Computed values

r²SCAN predicts that an N vacancy with added H near the Al2O3/GaN(0001) interface (0.9 Å into the GaN from its (000-1) nitrogen-face interface with Al2O3 (interface 2)) (remark: one site in one model; includes a wider rearrangement of the stack; not checked against measurements) has an energy gained by moving H from an interstitial site 5.1 Å into GaN to the bound site, E_F at the conduction-band edge of GaN of 1.27 eV.